Computed values

ordered Cd0.25Zn0.75Te (#160), +4.5% axial strain along [11-20] at fixed cross-section / HSE06 hybrid DFT / calculated bandgap energy: 1.69 eV
Zn3Ba3SbAs2H3 (#146) / WC / volume: 21.0 Å³/atom
Cu3Au2Sn (C2/m) / r2SCAN meta-GGA / electronic density of states near the Fermi level (within about 0.4 eV): 0.289 states/eV per atom
Pd5Ta (#65), +2.4% biaxial strain parallel to (010) / MACE-MPA-0 (machine-learned potential) (remark: without LO-TO splitting) / highest-frequency Γ mode without LO–TO splitting: 194 cm-1
GaAl2B2P5 (#8), +4.5% [010] uniaxial strain / DFT-LDA / volume: 16.5 Å³/atom
Hf3In2Al (P4/mmm) / rev-vdW-DF2 / electronic density of states near the Fermi level (within about 0.2 eV): 0.690 states/eV per atom
Sc2TiPtN (P4/mmm) / GGA-PBEsol / bulk modulus B0: 161 GPa
SnMnSr2O6 (#87), keeping the Sr2TiSnO6 lattice / GGA-PBEsol (remark: without LO-TO splitting) / highest-frequency Γ mode without LO–TO splitting: 706 cm-1
Co2CaSiP (#107) / BEEF-vdW / formation energy from the elements: -0.71 eV per atom
ordered Ta0.25Nb0.75CoGe (#215) / GGA-PBEsol / shear modulus (VRH average): 106.9 GPa / E_VRH: 272.4 GPa / frequency of the highest optical mode at Γ in the computed cell: 313.9 cm-1 / mixing energy relative to NbCoGe and TaCoGe in the F-43m structure: -0.308 meV per atom / Voigt-Reuss-Hill Poisson ratio ν_VRH: 0.274 / longitudinal acoustic velocity (polycrystalline average): 6.136 km/s
SnBaS3 (#12) / PET-OMAD-S (machine-learned potential) / bulk modulus B0: 40 GPa
Cd3ZnMg2Se4Te2 (#8) / GGA-PBEsol / longitudinal acoustic velocity (polycrystalline average): 3.688 km/s / S-wave velocity of the polycrystalline material: 1.760 km/s / Debye temperature from elastic constants: 192.8 K